compound  symmetry  theory  VRH shear modulus G [GPa]  modulus of elasticity (Hill average) [GPa]  elastic stiffness coefficient c11 [GPa]  elastic stiffness coefficient c12 [GPa]  elastic stiffness coefficient c44 [GPa]  VRH Poisson's ratio
WRu₂Al  Fm-3m, no. 225  PET-MAD-S 1.6 (machine-learned potential)  83.10  221.9  311.4  180.5  97.49  0.335